Calculated properties

Formula	Symmetry	System	Theory	ΔH_f of the defect at E_F = E_VBM + E_g/2 in its most favorable growth limit [eV]
tetragonal BaO2	I4/mmm	P on O's site	the study of a defect (r2SCAN, against HSE06's band edges)	9.70